perovskite-type BaTiO₃ in which carbon replaces 1 of the titanium atoms in 8 formula units (stress-free, space group R3m, pseudocubic axes a ≤ b ≤ c, single domain at 0 K and fixed strain) was studied in PBEsol (remark: the same calculation in r2SCAN+rVV10 missed its lab check; functionals give different forms of the perovskite cell; the cell is polar, so this may be a frozen ferroelectric's response), where its effective dielectric constant along the c axis over a ±1 MV/cm field range equals 54.6, its induced dipole moment per unit volume at 1 MV/cm along +c or −c, whichever is dielectrically stiffer equals 3.52 μC/cm2, its charged energy density at 1 MV/cm along c, in the less polarisable sense equals 1.68 J/cm³, its P_ind (1 MV/cm, c axis, softer polarity) equals 5.97 μC/cm2 and its electrostatic energy density stored under a field of 1 MV/cm applied in the softer sense of the c axis equals 3.45 J/cm³. Within harmonic transition-state theory on RPBE//rev-vdW-DF2, the reaction Ru(Me-amd)2(CO)2* → Ru(CH3NC(CH3)NCH2)(Me-amd)(CO)2* + H* on Al/Ru-terminated RuAl(110) (Me-amd: N,N'-dimethylacetamidinate) is found to have a log10 k_fwd (s⁻¹) at 200 °C of 10.1, a log10 k_fwd (s⁻¹) at 300 °C of 10.6, a log10 k_fwd (s⁻¹) at 400 °C of 11.0, a log10 of the reverse rate constant in s⁻¹ at 300 °C, per site at unit coverages of 0.6 and a log10 of the reaction probability per gas-surface collision at 300 °C of -9.4. P bound to the Al vacancy in AlCTi₂ (No. 194) (P next to 6 Ti and 6 Al, including the vacancy's formation, P taken from PH3 with release of H2, removed Al referred to the pure element) was studied in PBEsol on rescaled r2SCAN geometries (remark: not checked against measurements), where its solution energy without ZPE correction equals -0.98 eV and its solution energy with zero-point vibrational energy (ZPVE) evaluated at the r2SCAN level equals -1.18 eV. A Cl atom (in Cl5Si2; bonded to Si; one of 4 alike) of the adsorbed product of the step O-H* + Si2Cl6 → O-Si(SiCl3)Cl2* + HCl (SiCl3 = trichlorosilyl) on hydroxyl-covered β-Ga₂O₃(010) slab with 5.8 terminal and 5.8 bridging OH per nm² of surface (coverage 0.73 per nm²) was studied in HSE06 ΔSCF on r2SCAN+rVV10 geometries (remark: not checked against measurements; the product may have lower forms), where its Cl 2p3/2 XPS chemical shift referenced to the Cl atom bonded to Si in the free Si₂Cl₆ molecule equals -1.45 eV.